First-principles data

r²SCAN+rVV10 gives glassy 58.4HfO2-29.2SiO2-12.4La2O3 (mol%) (remark: a learned potential made the glass; this method failed its lab check; its conductivities tend to be low) an AF thermal conductivity at 100 K of 0.354 W m-1 K-1, an AF thermal conductivity at 150 K of 0.476 W m-1 K-1, an AF thermal conductivity at 200 K of 0.566 W m-1 K-1, an AF thermal conductivity at 250 K of 0.631 W m-1 K-1, an AF thermal conductivity at 400 K of 0.737 W m-1 K-1 and an AF thermal conductivity at 500 K of 0.771 W m-1 K-1.

r²SCAN+rVV10 gives amorphous Al49Y29Hf22 oxide (remark: a learned potential made the glass; this method failed its lab check; its conductivities tend to be low) an AF thermal conductivity at 100 K of 0.393 W m-1 K-1, an AF thermal conductivity at 150 K of 0.567 W m-1 K-1, an AF thermal conductivity at 200 K of 0.701 W m-1 K-1, an AF thermal conductivity at 250 K of 0.800 W m-1 K-1, an AF thermal conductivity at 400 K of 0.964 W m-1 K-1 and an AF thermal conductivity at 500 K of 1.02 W m-1 K-1.

r²SCAN+rVV10 predicts that amorphous Hf70Nb30 oxide (remark: a learned potential made the glass; this method failed its lab check; its conductivities tend to be low) has an AF thermal conductivity at 100 K of 0.383 W m-1 K-1, an AF thermal conductivity at 150 K of 0.535 W m-1 K-1, an AF thermal conductivity at 200 K of 0.651 W m-1 K-1, an AF thermal conductivity at 250 K of 0.738 W m-1 K-1, an AF thermal conductivity at 400 K of 0.881 W m-1 K-1 and an AF thermal conductivity at 500 K of 0.926 W m-1 K-1.

r²SCAN+rVV10 gives a-La₀.₅₃Hf₀.₂₃Zr₀.₁₇Si₀.₀₇O₁.₇₃ (remark: a learned potential made the glass; this method failed its lab check; its conductivities tend to be low) an AF thermal conductivity at 100 K of 0.393 W m-1 K-1, an AF thermal conductivity at 150 K of 0.526 W m-1 K-1, an AF thermal conductivity at 200 K of 0.618 W m-1 K-1, an AF thermal conductivity at 250 K of 0.681 W m-1 K-1, an AF thermal conductivity at 400 K of 0.776 W m-1 K-1 and an AF thermal conductivity at 500 K of 0.803 W m-1 K-1.

r²SCAN+rVV10 gives a-Se₀.₃₇Ge₀.₃₃S₀.₃ (remark: a learned potential made the glass; this method failed its lab check; its conductivities tend to be low) an AF thermal conductivity at 600 K of 0.169 W m-1 K-1.

r²SCAN+rVV10 gives a-Al₀.₆₄Si₀.₃₆O₁.₆₈ (remark: a learned potential made the glass; this method failed its lab check; its conductivities tend to be low) an AF thermal conductivity at 100 K of 0.483 W m-1 K-1, an AF thermal conductivity at 150 K of 0.731 W m-1 K-1, an AF thermal conductivity at 200 K of 0.916 W m-1 K-1, an AF thermal conductivity at 250 K of 1.05 W m-1 K-1, an AF thermal conductivity at 400 K of 1.28 W m-1 K-1 and an AF thermal conductivity at 500 K of 1.36 W m-1 K-1.

r²SCAN+rVV10 gives amorphous Si70C17B13 at 2.531 g/cm³ (remark: a learned potential made the glass; this method failed its lab check; its conductivities tend to be low) an AF thermal conductivity at 100 K of 0.419 W m-1 K-1, an AF thermal conductivity at 150 K of 0.587 W m-1 K-1, an AF thermal conductivity at 200 K of 0.689 W m-1 K-1, an AF thermal conductivity at 250 K of 0.752 W m-1 K-1, an AF thermal conductivity at 400 K of 0.839 W m-1 K-1 and an AF thermal conductivity at 500 K of 0.862 W m-1 K-1.

r²SCAN+rVV10 predicts that a-Ge₀.₄₄S₀.₃Si₀.₁₃Te₀.₁₃ (remark: a learned potential made the glass; this method failed its lab check; its conductivities tend to be low) has an AF thermal conductivity at 100 K of 0.187 W m-1 K-1, an AF thermal conductivity at 150 K of 0.206 W m-1 K-1, an AF thermal conductivity at 200 K of 0.214 W m-1 K-1, an AF thermal conductivity at 250 K of 0.219 W m-1 K-1, an AF thermal conductivity at 400 K of 0.224 W m-1 K-1 and an AF thermal conductivity at 500 K of 0.226 W m-1 K-1.

r²SCAN+rVV10 gives a-Ta₀.₄₁Hf₀.₃₃Ge₀.₂₆O₂.₂₁ (remark: a learned potential made the glass; this method failed its lab check; its conductivities tend to be low) an AF thermal conductivity at 100 K of 0.339 W m-1 K-1, an AF thermal conductivity at 150 K of 0.453 W m-1 K-1, an AF thermal conductivity at 200 K of 0.537 W m-1 K-1, an AF thermal conductivity at 250 K of 0.599 W m-1 K-1, an AF thermal conductivity at 400 K of 0.708 W m-1 K-1 and an AF thermal conductivity at 500 K of 0.745 W m-1 K-1.

r²SCAN+rVV10 gives a-B₀.₅₁Al₀.₂₉Si₀.₂O₁.₆ (remark: a learned potential made the glass; this method failed its lab check; its conductivities tend to be low) an AF thermal conductivity at 100 K of 0.384 W m-1 K-1, an AF thermal conductivity at 150 K of 0.529 W m-1 K-1, an AF thermal conductivity at 200 K of 0.635 W m-1 K-1, an AF thermal conductivity at 250 K of 0.714 W m-1 K-1, an AF thermal conductivity at 400 K of 0.862 W m-1 K-1 and an AF thermal conductivity at 500 K of 0.920 W m-1 K-1.

r²SCAN+rVV10 predicts that a-Si₀.₇₇Zn₀.₂₃Ox (remark: a learned potential made the glass; the cells have voids; this method failed its lab check; its conductivities tend to be low) has an AF thermal conductivity at 100 K of 0.423 W m-1 K-1, an AF thermal conductivity at 150 K of 0.570 W m-1 K-1, an AF thermal conductivity at 200 K of 0.672 W m-1 K-1, an AF thermal conductivity at 250 K of 0.745 W m-1 K-1, an AF thermal conductivity at 400 K of 0.876 W m-1 K-1 and an AF thermal conductivity at 500 K of 0.924 W m-1 K-1.

r²SCAN+rVV10 gives a-BCNH (atomic ratio B:C:N:H = 19:61:8:12, 2.647 g/cm3) (remark: a learned potential made the glass; the glass is under strong stress; this method failed its lab check; its conductivities tend to be low) an AF thermal conductivity at 600 K of 2.76 W m-1 K-1.